Fm-3m SrO(100) on Ia-3 Mg3P2(100)
functional: r2SCAN+rVV10
separation work: 0.81 J/m²
d_min (film–substrate): 1.87 Å
dipole-induced potential shift at the interface: -0.71 eV